formula, symmetry, theory, result
Ni2CoTaO6, "R3, #146", PBEsol+DMFT, max. long-lived d moment (PM state) 3.786 Bohr magnetons; largest instantaneous d-shell moment m_inst 3.812 Bohr magnetons
LaHBrI, "P-3m1, #164", r²SCAN+D3(BJ), electron effective mass 1.45 mₑ